Calculated properties

Compound & Case & Theory & Remark & Arrhenius activation energy of molecular desorption (250 °C) [eV] & Log10 of the prefactor of molecular desorption in s⁻¹ (250 °C) & Log10 of the rate constant of molecular desorption in s⁻¹ (150 °C) & Log10 of the rate constant of molecular desorption in s⁻¹ (250 °C) & Log10 of the rate constant of molecular desorption in s⁻¹ (350 °C) & Log10 of the rate constant of molecular desorption in s⁻¹ (450 °C) \\
\hline
amorphous SiO2 with 4.1 OH per nm² & MoOF4 adsorbed, 1.45 nm² cell & transition-state theory on r²SCAN+rVV10 & not checked against measurements; one patch of a glass that a learned potential made; the slab has a lower form & 0.96 & 17.4 & 5.9 & 8.1 & 9.6 & 10.6 \\